Simulation summary

crystal  symmetry  functional  smallest direct bandgap in single-shot GW (G₀W₀) with spin–orbit effects [eV]  calculated minimum direct gap minus fundamental gap from G0W0 with spin-orbit coupling [eV]
KZnSb  P63/mmc  G0W0 from r2SCAN (with r2SCAN's spin-orbit coupling added)  1.30  0.00